Computed values

| Crystal | Space group | Functional | Result |
|---|---|---|---|
| K3SbS4 (potassium thioantimonate) | Cmc21 | Slack's formula on r²SCAN+rVV10's elastic constants | lattice thermal conductivity at 300 K by Slack's formula 0.1 W/(m K) |
| Zn3BeSe4 | R3m | r2SCAN | density 5.06 g/cm³; energy above competing phases 31 meV/atom; cohesive energy 3.13 eV/atom |